LDA + Kubo-Greenwood on PBEsol geometries run on Ir (iridium) (Fm-3m, No. 225), randomly distributed substitutional Ag on Ir sites, N_defects/N_sites = 12.0/100, static ions, directional average finished: ρ_0 = 36.6 μΩ-cm, concentration-normalised residual resistivity of the defects = 3.0 μΩ cm per % of sites
LDA + Kubo-Greenwood on PBEsol geometries run on CoAl (cobalt aluminide) (Pm-3m, No. 221), randomly distributed substitutional Co on Al sites, defect concentration 2.8 per 100 sites overall, 6% on the Al sublattice, FM starting configuration, frozen lattice, orientationally averaged, 1/ρ = 1/ρ_↑ + 1/ρ_↓ (remark: the extrapolation to zero broadening is over 20% unsure; spin mixing could raise it) finished: ρ_0 = 76.1 μΩ-cm, concentration-normalised residual resistivity of the defects = 27 μΩ cm per % of sites